Ir4BeGa3 in P4/mmm was studied in r²SCAN, where its computed band gap equals 0.00 eV.